{"compound": "am-InGaZnO4", "system": "O atom (bonded to 2 In and 1 Ga; 3.27 Å from the defect) at an O vacancy holding one H (charge +1; as H on metal; the missing O was bonded to 2 In and 1 Zn; nearest metals In at 2.0 Å, In at 2.2 Å, Zn at 2.6 Å, Ga at 3.4 Å and Ga at 3.6 Å)", "method": "r²SCAN", "remark": "such values missed their lab check; a learned potential made the glass; includes a lasting rearrangement of the glass", "C_Q(¹⁷O) [MHz]": 4.21, "η_Q": 0.50}